centrosymmetric orthorhombic (Pbcn) HfO2 with Mg dopants on 3.12% of the metal sites and dopant-compensating vacancies on 1.56% of the O sites, in-plane cell vectors of the polar phase's (001) plane scaled by -1% biaxial strain, own orientation of lowest energy, one special quasi-random Hf31MgO63 cell
functional: DFT (r2SCAN)
remark: not checked against measurements
ΔE relative to the polar Pca2_1 film: 29.1 meV per formula unit

Ba-doped antipolar orthorhombic Pbca HfO2 with 3.12% Ba on the cation sites and 1.56% charge-compensating O vacancies on the O sites, in-plane cell vectors of the polar phase's (111) plane scaled by -1% biaxial strain, own orientation of lowest energy, one special quasi-random Hf31BaO63 cell
functional: DFT (LDA)
remark: not checked against measurements
ΔE relative to the polar Pca2_1 film: -23.4 meV per formula unit